First-principles data

r²SCAN run on Ba6Zn5Ga5Si2 [P-6m2] finished: magnetic moment = 0.0 μ_B/atom
r²SCAN run on tetragonal lutetium zinc silicide (LuZnSi) [I-4m2] finished: K_0 = 98 GPa
r2SCAN+U run on tetragonal thallium iron fluoride (TlFeF4) [P4/mbm] finished: magnetic moment = 0.0 μ_B/atom
r2SCAN+U run on orthorhombic CuMnTeO6 [Pnn2] finished: magnetic moment = 0.2 μ_B/atom